Computed values

## Ag3Cl2Br (space group Immm, No. 71), Cu_Ag (site 1 of 2), 1 out of 15
MACE-MPA-0 (machine-learned potential) results
substitution energy: 0.2 eV